Computed values

## monoclinic As16 Ga1 In13 Li1 Mg1 Mn1 (C2)
r2SCAN+rVV10 results
net spin moment: 0.12 μ_B/atom

## rhombohedral F1 Ga1 La1 (R-3m)
r2SCAN+rVV10 results
net spin moment: 0.00 μ_B/atom